Simulation summary

[SCAN] rhombohedral ordered Mg0.5Zn0.5O in R-3m, neutral missing Zn atom (VZn), 28-atom simulation cell: net spin magnetic moment per cell = 2 μ_B, highest spin magnetic moment among all atomic sites = 0.150 μ_B
[PBEsol+D3(BJ)] Ga4Al2As5Sb in P3m1, neutral As interstitial, 36-atom cell (remark: doubtful): net spin magnetic moment per cell = 0.124 μ_B, highest spin magnetic moment among all atomic sites = 0.024 μ_B
[vdW-DF-C09] hexagonal ordered W0.5Mo0.5Se2 in P-6m2, neutral antisite Se on the W sublattice (SeW), 24-atom simulation cell: net spin magnetic moment per cell = 0.068 μ_B, highest spin magnetic moment among all atomic sites = 0.033 μ_B
[r2SCAN0] hexagonal trisodium bismuthide in P6_3/mmc, neutral missing Na atom (VNa), 24-atom simulation cell (remark: doubtful): net spin magnetic moment per cell = 0.248 μ_B, highest spin magnetic moment among all atomic sites = 0.040 μ_B
[DFT (r2SCAN)] monoclinic ScInSi2O7 in C2, neutral Sc self-interstitial (Sc_i), 33-atom simulation cell: net spin magnetic moment per cell = 1 μ_B, highest spin magnetic moment among all atomic sites = 0.268 μ_B
[DFT (PBEsol)] pyrite-type magnesium difluoride, substitutional S on the F site (SF), 1/16 substitution: net spin magnetic moment per cell = 0.999 μ_B, highest spin magnetic moment among all atomic sites = 0.484 μ_B
[DFT (PBEsol)] tetragonal Cs2RbTaO8 in I-42m, substitutional As on the O site (AsO) (7-fold site), 1/16 substitution: net spin magnetic moment per cell = 1 μ_B, highest spin magnetic moment among all atomic sites = 0.130 μ_B
[DFT (PBEsol)] orthorhombic ordered Ta1.5Nb0.5O5 in Amm2, neutral missing Ta atom (VTa) (site 3 of 3), 28-atom simulation cell: net spin magnetic moment per cell = 5 μ_B